Calculated properties

We ran optB88-vdW//r2SCAN+rVV10 on the reaction Ru(tmm)(CO)3 → C7H5O3Ru* + H* (by C-H scission; Ru(tmm)(CO)3 = tricarbonyl(trimethylenemethane)ruthenium) at a full inhibitor layer of butanoic acid (bound by nPrCOOH → C4H7O2* + ½ H2; 6.3 per nm²), less one molecule per cell, on Ru (0001), bare (1.57 nm² cell) (remark: not checked against measurements; the inhibitors move aside, over an unknown barrier; the top may be a constrained point on the way into the layer) and found that its apparent activation energy relative to the separated reactants is 1.49 eV and its change in transition-state energy on inhibition, inhibited minus uninhibited, most favourable site on each surface is 4.22 eV.
We ran rev-vdW-DF2//r2SCAN+rVV10 on the reaction C3H7O* + H2 → iPrOH + H* at a full inhibitor layer of isopropanol (bound by iPrOH → C3H7O* + ½ H2; 5.0 per nm²) on clean TiN(100) surface (1.78 nm² cell) (remark: r2SCAN+rVV10 missed its lab check on layers' densities and losses; the reference surface relaxed to a lower form) and found that its apparent activation energy relative to the separated reactants is 0.66 eV, its highest energy barrier from a minimum lying on the path itself is 0.54 eV, its adsorbed-product state energy with respect to the isolated reactants is 0.63 eV, its net reaction energy with reactants and products at infinite separation is 1.49 eV and its desorption energy E_des of the gas-phase product is 0.86 eV.
When the reaction HfCp2Cl2 → C10H9Cl2Hf* + H* (by C-H scission; HfCp2Cl2 = dichlorobis(cyclopentadienyl)hafnium) at a full inhibitor layer of aniline (bound by aniline → C6H6N* + ½ H2; 2.7 per nm²) on W (110), bare (1.48 nm² cell) is calculated with r2SCAN+rVV10 (remark: not checked against measurements), the apparent activation energy relative to the separated reactants is 0.75 eV, the E_a from the adsorbed state is 1.67 eV, the change in transition-state energy on inhibition, inhibited minus uninhibited, most favourable site on each surface is 3.08 eV and the adsorbed-product state energy with respect to the isolated reactants is -0.33 eV.
When the reaction HfCl4 → HfCl3* + Cl* at a full inhibitor layer of methanethiol (bound by MeSH + OH* → CH3S* + H2O; 3.3 per nm²), less one molecule per cell, on amorphous HfO2 with 6.7 OH per nm² (1.19 nm² cell) is calculated with HSE06-D3(BJ)//r2SCAN+rVV10 (remark: not checked against measurements; one patch of a glass that a learned potential made), the apparent activation energy relative to the separated reactants is -1.26 eV, the change in transition-state energy on inhibition, inhibited minus uninhibited, most favourable site on each surface is 1.11 eV and the adsorbed-product state energy with respect to the isolated reactants is -1.90 eV.
When the reaction O-H* + Ru(EtCp)2 → O-Ru(EtCp)* + EtCpH (Ru(EtCp)2 = bis(ethylcyclopentadienyl)ruthenium) at a full inhibitor layer of phenylphosphonic acid (bound by PhPO3H2 + OH* → PC6H6O3* + H2O; 3.4 per nm²) on amorphous SiO2 with 4.1 OH per nm² (1.45 nm² cell) is calculated with r2SCAN+rVV10 (remark: not checked against measurements; a structure isn't fully relaxed; from a constrained structure, not a true saddle; one patch of a glass that a learned potential made; the slab has a lower form), the apparent activation energy relative to the separated reactants is 9.50 eV and the E_a from the adsorbed state is 10.19 eV.